Si, aluminum–carbon complex (Al_Si–C_i), in the q = -1 charge state / r2SCAN (remark: such values missed their lab check; one k-point can split like atoms by about 0.3 eV; the frozen core may make Si's shifts 10 to 20% too large) / initial-state Si 2p binding-energy shift from the perfect crystal (mean over 3 atoms 4.0 Å from the defect's centre) -0.43 eV / initial-state Si 2p binding-energy shift from the perfect crystal (mean over 2 atoms 4.4 Å from the defect's centre) -0.25 eV / initial-state Si 2p binding-energy shift from the perfect crystal (mean over 2 atoms 4.7 Å from the defect's centre) -0.46 eV
alpha-quartz SiO2 (P3221), As on Si's site next to Ga on Si's site, charge 0 / r2SCAN (remark: such values missed their lab check) / initial-state Si 2p binding-energy shift from the perfect crystal (one atom 4.4 Å from the defect's centre) -0.60 eV / initial-state O 1s binding-energy shift from the perfect crystal (one atom 4.6 Å from the defect's centre) -0.21 eV
zinc-blende SiGe, substitutional phosphorus impurity at the germanium site, ordered alloy, charge state +1 / r2SCAN (remark: such values missed their lab check; one k-point can split like atoms by about 0.3 eV; the frozen core may make Si's shifts 10 to 20% too large) / initial-state Si 2p binding-energy shift from the perfect crystal (mean over 4 atoms 2.4 Å from the defect's centre) 0.77 eV
4H-SiC (P63mc), B on Si's site next to interstitial C, 4H polytype, charge +1, on the Si site with 4 C at 1.88 to 1.89 Å / r2SCAN (remark: such values missed their lab check; the frozen core may make Si's shifts 10 to 20% too large) / initial-state Si 2p binding-energy shift from the perfect crystal (one atom 3.0 Å from the defect's centre, the lower in value of 2 sorts there) 0.53 eV / initial-state Si 2p binding-energy shift from the perfect crystal (mean over 2 atoms 3.0 Å from the defect's centre, the higher in value of 2 sorts there) 0.69 eV / initial-state Si 2p binding-energy shift from the perfect crystal (mean over 4 atoms 3.1 Å from the defect's centre) 0.31 eV / initial-state Si 2p binding-energy shift from the perfect crystal (mean over 4 atoms 3.2 Å from the defect's centre) 0.48 eV
Si2N2O (Cmc2_1, #36), carbon–vacancy complex (C_N–V_O), in the q = -1 charge state / r2SCAN (remark: such values missed their lab check; the frozen core may make Si's shifts 10 to 20% too large) / initial-state Si 2p binding-energy shift from the perfect crystal (one atom 1.0 Å from the defect's centre) -1.45 eV / initial-state Si 2p binding-energy shift from the perfect crystal (one atom 2.5 Å from the defect's centre) -1.50 eV / initial-state Si 2p binding-energy shift from the perfect crystal (one atom 2.6 Å from the defect's centre, the lower in value of 2 sorts there) -1.50 eV / initial-state Si 2p binding-energy shift from the perfect crystal (one atom 2.6 Å from the defect's centre, the higher in value of 2 sorts there) -0.68 eV